Calculated properties

According to PET-OMAD-S (machine-learned potential), NaAgBaFeV2O8 in P3m1 (+1% biaxial strain in the (0001) plane) has an atomic volume of 12.8 Å³/atom.

According to PBEsol+DMFT, hexagonal Hf4NiGaN2 in P-6m2, hexagonal has a largest persistent d-electron local moment in the paramagnet of 0.077 μ_B, a maximum short-time (τ = 0) d-shell moment of 1.041 μ_B and a quasi-particle mass in units of the bare band mass of 1.060.

At the vdW-DF level, orthorhombic ordered Ta0.25Nb0.75Pt2 in Immm, orthorhombic shows a density of electronic states g(E) within roughly 0.4 eV on either side of the Fermi level of 0.473 states/eV per atom.

According to PBEsol, Ni3Si in Fm-3m has a density of electronic states g(E) within roughly 0.2 eV on either side of the Fermi level of 0.666 states/eV per atom and a mean carrier speed at the Fermi energy of 4.517 10⁵ m/s.

At the TM level, Cr2OSBr2 in Pmmn shows a harmonic mean of the directional hole effective masses of 0.908 m_e and a maximum local spin moment of 2.982 μ_B.

At the PET-OMat-S (machine-learned potential) level, Ti4CuTe8 in F-43m shows a longitudinal wave speed c_L in a polycrystal of 3.276 km s⁻¹, a v_t (polycrystal) of 1.773 km s⁻¹ and a Debye temperature from elastic constants of 196.2 K.

According to PET-OMat-S (machine-learned potential), orthorhombic Pb6S2SeTe3 in Pmmm, orthorhombic (biaxially strained by -0.75% in the (001) plane) has an atomic volume of 31.7 Å³/atom.

At the r2SCAN level, stannite Cu2CdSiTe4 (biaxially strained by -1.5% in the (100) plane) shows a strain energy of 2.745 meV/atom and a mean biaxial stress (tension positive) of -1.025 GPa.

At the r2SCAN level, Bi-V shows a calculated E_gap of 0.00 eV. Experiment gives Bi (phase not stated) a band gap of 0.8 eV (monolayer, planar honeycomb bonded to SiC(0001), topologically nontrivial gap).

According to PBEsol, tetragonal Pb5S2SeTe2 in I4mm, tetragonal (biaxially strained by +2% in the (110) plane) (remark: doubtful) has a harmonic mean of the directional hole effective masses of 0.270 m_e.

At the optB88-vdW level, rhombohedral Ge5Te6 in R-3m, rhombohedral (biaxially strained by -1% in the (0001) plane) shows a density of electronic states g(E) within roughly 0.4 eV on either side of the Fermi level of 0.486 states/eV per atom.

According to PET-OMat-S (machine-learned potential), orthorhombic ordered Ta1.5Nb0.5W in Cmmm, orthorhombic has a bulk modulus B_0 of 213 GPa.

At the LDA+U level, MnSb4Se7 in C2/m (spins 120° spiral) (remark: doubtful) shows an energy relative to the ferromagnetically initialized state of -0.986 meV per Mn atom.

At the PET-MAD-S 1.6 (machine-learned potential) level, cubic TaRh3B in Pm-3m, cubic (in the unit cell of HfRh3B) shows an isotropic shear modulus μ (Hill approximation) of 82.63 GPa, a polycrystalline Young's modulus (Hill) of 218.4 GPa, an elastic constant C11 of 406.9 GPa, an elastic constant C12 of 102.3 GPa, an elastic constant C44 of 53.49 GPa and a Poisson's ratio from the Hill-averaged bulk and shear moduli of 0.321.

At the v2-sregTM level, monoclinic MnTiVO4 in Cm, monoclinic (remark: doubtful: the average over energy may be far from the value at the Fermi level itself, and can even change the other way) shows a density of electronic states g(E) within roughly 0.2 eV on either side of the Fermi level of 0.212 states/eV per atom.

According to MACE-MPA-0 (machine-learned potential), tetragonal V8Cr in I4/mmm, tetragonal has a lowest ω_opt(Γ) (< 0 if imaginary) of 151.2 cm-1.